K on Al in CHA-type silica with 0 Ge
functional: r2SCAN-D4
N2 binding strength: 25.5 kJ/mol
CO2 binding strength: 42.9 kJ/mol
largest free sphere diameter: 3.3 angstrom

BaHo2NiO5 in #127, (201) surface, non-spin-polarized
functional: DFT-r2SCAN
surface energy per unit area: 1.69 J/m²

NaCl-type neptunium mononitride
functional: DFT-r2SCAN
density: 13.63 g/cm³
cohesive energy of the solid: 6.13 eV/atom
experimental value: density 14.1 g/cm³ (NaCl type)

Ni2Si (dinickel silicide) in #139, (112) surface, non-spin-polarized
functional: DFT-PBE
surface energy per unit area: 1.64 J/m²

MoS2: monolayer MoS2 with 4 O added, structure 834bca
functional: DFT-r2SCAN
net change in energy since the start: -0.70 eV

InNbS2 in #187
functional: DFT-PBE
V/N: 21.4 Å^3/atom

LiBa2LuSi2 in #26, (010) surface
functional: r2SCAN+rVV10
ionization potential (IP): 2.11 eV

crystal of WS2 with tantalum doping of 10^20.6 per cm³, thermally annealed at 425 °C following 1000 °C growth at anion share 0.8 under hydrogen at 10^−3.5 bar
functional: HSE06 defect energies with mass action
remark: hydrogen from H2 or its compound with the anion, whichever gives it the lower chemical potential; an upper limit
log₁₀ of the concentration of compensating charges in cm⁻³: 12

TlCu3Se2 in #12
functional: r2SCAN+rVV10
V/N: 19.2 Å^3/atom

Ac2PtAg in #26, (010) surface
functional: RPBE
RPBE adsorption energy of H: -0.29 eV
energy of adsorption of CO (GGA-RPBE): -0.76 eV
E_ads(H) − E_ads(CO) (RPBE): 0.47 eV

BaCu2Ga in #166
functional: DFT-r2SCAN
formation energy per atom: -0.25 eV/atom

CrGeTe2 in #123
functional: DFT-HSE06
formation energy per atom: -0.24 eV/atom